compound  symmetry  system  method  remark  result
TiVMoCo  P4mm  -  optB86b-vdW  -  DOS within ~0.2 eV of EF 0.944 states/eV per atom; average Fermi velocity 2.180 10⁵ m/s
Cs2Rh2NiS4  Fmmm, #69  (1 1 0) slab, 5.1 Å film  HSE06  doubtful  conduction band minimum below the vacuum level 2.81 eV
Ca2PdAu  P2_1/m, #11  -  r²SCAN  -  length of lattice vector a 5.805 Å; lattice constant b 4.481 Å; c lattice constant 7.932 Å; density 6.572 g/cm³; ⟨dNN⟩ 2.935 Å; β (conventional cell) 110.0 deg
PtZn7  Fm-3m  Au substituting for Pt, 1 in 4  GAM  doubtful  ΔE_sub 1.17 eV
SrSn2Te3  Immm  (010) surface, 9.6 Å film  BLYP  -  conduction band minimum below the vacuum level 3.17 eV
YAg2Al2  P4/nmm, #129  (1 1 0) slab, 8.5 Å film  N12  -  work function 3.86 eV
BaRhPd2Ga4  R-3m, #166  -  r2SCAN+D3(BJ)+SOC  -  DOS within ~0.2 eV of EF 0.441 states/eV per atom
CaZrIr4Si4  P4/mmm  Al substituting for Si (site 2 of 2), 1 in 16  HSE06  doubtful: it includes the strain energy of another functional's geometry  ΔE_sub 0.58 eV